Simulation summary

Within RPBE-D3//r2SCAN+rVV10, H$_2$O on α-cristobalite SiO$_2$(101) with 4.9 Si-CH$_3$/nm² (coverage 0.61 per nm², intact) (remark: not checked against measurements) is found to have an adsorption energy, defined as E(adsorbate/surface) − E(surface) − E(free adsorbate) of -0.34 eV.
HfI4 adsorbed on fluorinated α-Al2O3(0001), with 15.3 bridging F per nm² (coverage 0.73 per nm², intact) was studied in HSE06-D3//r2SCAN+rVV10 (remark: not checked against measurements), where its adsorption energy, defined as E(adsorbate/surface) − E(surface) − E(free adsorbate) equals -0.80 eV.
RuCp2 adsorbed on Si(100)-(2×1), with one F on each dimer atom (coverage 0.85 per nm², intact) was studied in RPBE-D3//r2SCAN+rVV10 (remark: not checked against measurements; the gap nearly closes, so it's sensitive to the cell and method), where its adsorption energy, defined as E(adsorbate/surface) − E(surface) − E(free adsorbate) equals -0.32 eV.
Within ωB97M-V//r2SCAN+rVV10, atomic F adsorbed on bare amorphous HfO2 (coverage 0.84 per nm²) (remark: not checked against measurements; one small patch, and a learned potential made the glass) is found to have an adsorption energy, defined as E(adsorbate/surface) − E(surface) − E(free adsorbate) of -3.14 eV and an adsorption energy referenced to half a gas-phase F$_2$ molecule of -2.32 eV.